Simulation summary

Crystal, System, Method, Remark, (2-/0) charge transition level below the CBM [eV], (-/0) charge transition level below the CBM [eV], (2-/-) charge transition level below the CBM [eV]
interstitially incorporated O2 molecule in amorphous-phase InGaZnO4, "at a site beside a void where it rests at charge 0 as a triplet O2 molecule, with O bonded to no metal, and O bonded to Zn at 2.25 Å", HSE06 (relaxed in HSE06), "a learned potential made the glass; not checked against measurements, and a related check on crystals missed; one site in one model", 0.65, 0.85, 0.45